Simulation summary

| Formula | Symmetry | Method | Computed band gap Eg [eV] |
|---|---|---|---|
| Hf2Ge3Te | Cmcm | DFT-r2SCAN | 0.00 |